Simulation summary

With HSE06@PBE, we obtain for a 2D form of monoclinic Bi2Sb2S3Te3 (Cm) (2 layers) (remark: doubtful) a valence band maximum below the vacuum level of 5.31 eV.
Calculations on the β-Ge3N4 (0001) surface (P6_3/m) (4.7 Å film) with PBE0@PBE yield a valence band maximum below the vacuum level of 7.32 eV.
Calculations on a slab model of the (110) surface of Cs2WCl6 (about 7 Å thick, with F for the outermost Cl) with HSE06 yield a valence band maximum below the vacuum level of 4.12 eV.
With WC, we obtain for the (100) surface of BaH2 (Pnma) (6.6 Å film) a valence band maximum below the vacuum level of 4.67 eV.
With r2SCAN+rVV10, we obtain for a 2D form of VCrO2Cl2 (remark: doubtful) a valence band maximum below the vacuum level of 5.91 eV.
With PBEsol, we obtain for the trigonal Cd2SeTe (11-20) surface (P3m1) (6.6 Å film) a valence band maximum below the vacuum level of 5.56 eV.
Calculations on the (10-10) surface of Ga3Sc2AlN6 (P31m) (4.9 Å film) with PBEsol yield a valence band maximum below the vacuum level of 4.30 eV.
With LDA, we obtain for the rhombohedral Y2Ni2SiTe (11-20) surface (R3m) (8.6 Å film) a valence band maximum below the vacuum level of 3.49 eV.
Calculations on the monoclinic InGaS3 (010) surface (Cm) (3.8 Å film) with PBEsol yield a valence band maximum below the vacuum level of 6.22 eV.
With PBEsol+D3(BJ), we obtain for a sheet of InGaSeTe (R3m) (1 layer) (remark: doubtful) a valence band maximum below the vacuum level of 4.92 eV.
With PBEsol, we obtain for the cubic KI (001) surface (Fm-3m) (10.5 Å film) a valence band maximum below the vacuum level of 5.71 eV. Experiment gives KI (Fm-3m) an ionisation energy of 7.3 eV (photoemission threshold).
With PBE, we obtain for a 2D form of BN a valence band maximum below the vacuum level of 5.82 eV.
With PBE, we obtain for the tetragonal Ca3BN3 (110) surface (P4/mmm) (12.6 Å film) a valence band maximum below the vacuum level of 2.77 eV.
Calculations on the (110) surface of GeSiO4 (C2221) (5.1 Å film) with vdW-DF-cx yield a valence band maximum below the vacuum level of 8.47 eV.
Calculations on the alpha-CsCl (110) surface (Pm-3m) (5.6 Å film) with r2SCAN yield a valence band maximum below the vacuum level of 5.71 eV. Experimentally, CsCl (Pm-3m) has an ionisation energy of 7.71 eV (photoelectric threshold).
Calculations on the (010) surface of FeAsCl (Pmn21) (5.7 Å film) with PBE (remark: doubtful) yield a valence band maximum below the vacuum level of 4.73 eV.